Simulation summary

We ran Eliashberg theory (on r²SCAN's linear response, with PBEsol's spin-orbit correction) on Ta$_3$NbW [C2/m] and found that its coherence length without defects is 64 nm, its product of λ and the phonons' mean square energy in r2SCAN, with any correction for spin-orbit coupling is 210 meV² and its logarithmic mean energy of the phonons that couple in r2SCAN, with any correction for spin-orbit coupling is 14.2 meV.